r2SCAN predicts that Pt2ThO6 [P-31m] has a net spin moment of 0.00 Bohr magnetons per atom.
r2SCAN+U+rVV10 gives tetragonal WSiO$_5$(001) [P4/n, no. 85] a semilocal IP of 9.08 eV and a χ (semilocal DFT) of 5.21 eV.